Simulation summary

Formula  Case  Method  Remark  Result
gaseous AsCl  name: arsenic monochloride  binary-encounter-Bethe (BEB) theory on G0W0 levels//ωB97X-D3(BJ)  not checked against measurements  total ionisation cross section σ_ion for 10 eV electrons 0.171 Å²; total ionisation cross section σ_ion for 12 eV electrons 0.625 Å²; total ionisation cross section σ_ion for 15 eV electrons 1.84 Å²; total ionisation cross section σ_ion for 20 eV electrons 3.75 Å²; total ionisation cross section σ_ion for 30 eV electrons 6.11 Å²; total ionisation cross section σ_ion for 50 eV electrons 7.59 Å²
gaseous SnEtCl  name: chloro(ethyl)tin  binary-encounter-Bethe (BEB) theory on G0W0 levels//ωB97X-D3(BJ)  not checked against measurements  total ionisation cross section σ_ion for 10 eV electrons 0.340 Å²; total ionisation cross section σ_ion for 12 eV electrons 1.08 Å²; total ionisation cross section σ_ion for 15 eV electrons 3.10 Å²; total ionisation cross section σ_ion for 20 eV electrons 6.64 Å²; total ionisation cross section σ_ion for 30 eV electrons 11.1 Å²; total ionisation cross section σ_ion for 50 eV electrons 14.1 Å²
gaseous Ir(NH2)2  name: diamidoiridium  binary-encounter-Bethe (BEB) theory on Hartree-Fock orbitals with an ωB97M-V threshold  not checked against measurements  total ionisation cross section σ_ion for 10 eV electrons 0.213 Å²; total ionisation cross section σ_ion for 12 eV electrons 0.851 Å²
gaseous WCl5(NHtBu)  name: (tert-butylamido)pentachlorotungsten  binary-encounter-Bethe (BEB) theory on Hartree-Fock orbitals with an ωB97M-V threshold  not checked against measurements  total ionisation cross section σ_ion for 10 eV electrons 0.0236 Å²; total ionisation cross section σ_ion for 12 eV electrons 0.347 Å²; total ionisation cross section σ_ion for 15 eV electrons 2.82 Å²; total ionisation cross section σ_ion for 20 eV electrons 9.80 Å²; total ionisation cross section σ_ion for 30 eV electrons 20.0 Å²; total ionisation cross section σ_ion for 50 eV electrons 28.7 Å²
gaseous IrH2F  name: fluorodihydridoiridium  binary-encounter-Bethe (BEB) theory on G0W0 levels//ωB97X-D3(BJ)  not checked against measurements  total ionisation cross section σ_ion for 10 eV electrons 0.0574 Å²; total ionisation cross section σ_ion for 12 eV electrons 0.591 Å²; total ionisation cross section σ_ion for 15 eV electrons 1.56 Å²; total ionisation cross section σ_ion for 20 eV electrons 3.58 Å²; total ionisation cross section σ_ion for 30 eV electrons 6.18 Å²; total ionisation cross section σ_ion for 50 eV electrons 8.24 Å²
gaseous TeH(hmds)  name: (bis(trimethylsilyl)amido)hydridotellurium  binary-encounter-Bethe (BEB) theory on Hartree-Fock orbitals with an ωB97M-V threshold  not checked against measurements  total ionisation cross section σ_ion for 10 eV electrons 0.689 Å²; total ionisation cross section σ_ion for 12 eV electrons 1.72 Å²; total ionisation cross section σ_ion for 15 eV electrons 4.56 Å²; total ionisation cross section σ_ion for 20 eV electrons 11.8 Å²; total ionisation cross section σ_ion for 30 eV electrons 21.7 Å²; total ionisation cross section σ_ion for 50 eV electrons 29.3 Å²
gaseous InBrI  name: bromoiodoindium  binary-encounter-Bethe (BEB) theory on G0W0 levels//ωB97X-D3(BJ)  not checked against measurements  total ionisation cross section σ_ion for 10 eV electrons 0.199 Å²; total ionisation cross section σ_ion for 12 eV electrons 1.69 Å²; total ionisation cross section σ_ion for 15 eV electrons 4.45 Å²; total ionisation cross section σ_ion for 20 eV electrons 7.96 Å²; total ionisation cross section σ_ion for 30 eV electrons 11.8 Å²; total ionisation cross section σ_ion for 50 eV electrons 14.2 Å²
gaseous 1,3-C4H6  name: 1,3-butadiene  binary-encounter-Bethe (BEB) theory on G0W0 levels//ωB97X-D3(BJ)  not checked against measurements  total ionisation cross section σ_ion for 10 eV electrons 0.138 Å²; total ionisation cross section σ_ion for 12 eV electrons 0.501 Å²; total ionisation cross section σ_ion for 15 eV electrons 1.54 Å²; total ionisation cross section σ_ion for 20 eV electrons 3.74 Å²; total ionisation cross section σ_ion for 30 eV electrons 7.12 Å²; total ionisation cross section σ_ion for 50 eV electrons 9.81 Å²
gaseous Si(OH)2(OMe)  name: dihydroxo(methoxo)silicon  binary-encounter-Bethe (BEB) theory on G0W0 levels//ωB97X-D3(BJ)  not checked against measurements  total ionisation cross section σ_ion for 10 eV electrons 0.178 Å²; total ionisation cross section σ_ion for 12 eV electrons 0.411 Å²; total ionisation cross section σ_ion for 15 eV electrons 1.35 Å²; total ionisation cross section σ_ion for 20 eV electrons 3.60 Å²; total ionisation cross section σ_ion for 30 eV electrons 7.22 Å²; total ionisation cross section σ_ion for 50 eV electrons 10.5 Å²
gaseous As2H4  name: diarsane  binary-encounter-Bethe (BEB) theory on G0W0 levels//ωB97X-D3(BJ)  not checked against measurements  total ionisation cross section σ_ion for 10 eV electrons 0.237 Å²; total ionisation cross section σ_ion for 12 eV electrons 0.924 Å²; total ionisation cross section σ_ion for 15 eV electrons 2.82 Å²; total ionisation cross section σ_ion for 20 eV electrons 5.50 Å²; total ionisation cross section σ_ion for 30 eV electrons 8.71 Å²; total ionisation cross section σ_ion for 50 eV electrons 10.4 Å²
gaseous MgCpPh  name: (cyclopentadienyl)(phenyl)magnesium  binary-encounter-Bethe (BEB) theory on G0W0 levels//ωB97X-D3(BJ)  not checked against measurements  total ionisation cross section σ_ion for 10 eV electrons 1.00 Å²; total ionisation cross section σ_ion for 12 eV electrons 2.87 Å²; total ionisation cross section σ_ion for 15 eV electrons 6.41 Å²; total ionisation cross section σ_ion for 20 eV electrons 12.8 Å²; total ionisation cross section σ_ion for 30 eV electrons 21.7 Å²; total ionisation cross section σ_ion for 50 eV electrons 28.4 Å²
gaseous ZnMe2(OMe2)  name: (dimethyl ether)dimethylzinc  binary-encounter-Bethe (BEB) theory on G0W0 levels//ωB97X-D3(BJ)  not checked against measurements  total ionisation cross section σ_ion for 10 eV electrons 0.183 Å²; total ionisation cross section σ_ion for 12 eV electrons 0.748 Å²; total ionisation cross section σ_ion for 15 eV electrons 2.38 Å²; total ionisation cross section σ_ion for 20 eV electrons 6.03 Å²; total ionisation cross section σ_ion for 30 eV electrons 11.6 Å²; total ionisation cross section σ_ion for 50 eV electrons 16.4 Å²